Calculated properties

hydroxylated m-ZrO₂(001) (7.5 bridging OH/nm²) after adsorption of 5.6 HCl/nm², 1.07 nm² cell
functional: r2SCAN+rVV10
remark: a rebuilt layer, which a real surface needn't reach; from a provisional projection
initial-state average ICOHP of the back bonds to Zr left unbroken, for surface O that gains 1 added H neighbors: -4.97 eV
average O-Zr back-bond ICOHP after surface modification (unbroken bonds, surface O with 1 added H): -3.35 eV